With r2SCAN-L, we obtain for rubidium cobalt fluoride (RbCoF₃) [P4/mmm, tetragonal] a largest spin moment on one atom of 2.676 μB. In the lab, RbCoF3 (phase not stated) shows an ordered moment of 3 μB (for Co, 4.2 K).
With HSE06 hybrid DFT, we obtain for a Mg₄MnSTe₄(100) slab [I-4, tetragonal] (4.9 Å slab) a largest spin moment on one atom of 4.574 μB.
With BLYP, we obtain for LiLa2FeO6 [R-3] (remark: not the ground state) a largest spin moment on one atom of 2.342 μB.
Calculations on Li₂Cu₂TeO₆ [C2/m, monoclinic] with optB86b-vdW yield a largest spin moment on one atom of 0.533 μB.
With HSE03, we obtain for a two-dimensional (2D) nanosheet of VPtSe₃Te [Pm, monoclinic] (1L) a largest spin moment on one atom of 1.395 μB.
With DFT (PBEsol), we obtain for the point defect Bi_Ge in zinc metagermanate (ZnGeO₃) [Pnma, orthorhombic] (substitution level 1/8) a largest spin moment on one atom of 0.130 μB.
With sX-LDA, we obtain for NaNdSe2 [R-3m] a largest spin moment on one atom of 2.715 μB.
Calculations on Y₆Mn₂Al₂PS₁₃ [P1, triclinic] with optB88-vdW (remark: not the ground state) yield a largest spin moment on one atom of 4.042 μB.
Calculations on the (11-20) facet of CsCrSe₂ (cesium chromium selenide) [R-3m, rhombohedral] (3.9 Å slab) with HISS yield a largest spin moment on one atom of 3.223 μB.
Calculations on CoAl₂S₄ (cobalt aluminum sulfide) [I4₁/amd, tetragonal] with PBEsol+SOC (remark: not the ground state) yield a largest spin moment on one atom of 2.237 μB and a largest orbital moment on one atom, in size of 0.190 μB.
With DFT (PBEsol), we obtain for Li2MnBr5 [Cm] a largest spin moment on one atom of 3.605 μB.
Calculations on MgVO₃ (magnesium vanadium oxide) [Cmcm, orthorhombic] with DFT (PBEsol) yield a largest spin moment on one atom of 0.754 μB.